Formula, Space group, Theory, Calculated band gap [eV]
FePd, I41/amd, HSE06, 0.00